crystal & case & theory & remark & ε_vert(0→+1) − E_VBM(InP) [eV] & reorganisation energy released in charge state +1 after vertical charge transition from 0 [eV] & offset ΔQ of the potential energy minima in the configuration coordinate diagram, +1/0 [amu^½ Å] \\
\hline
interstitial H near the interface of Al2O3 on In-terminated InP(001) & 1.5 Å into the InP from interface 2, the lower cation-terminated (001) face of InP against Al2O3, bonded to 1 P at charge +1, bonded to 2 In at charge -1 & HSE & one site in one model; one charge is only metastable; this method missed its lab check & 1.26 & 0.51 & 5.3 \\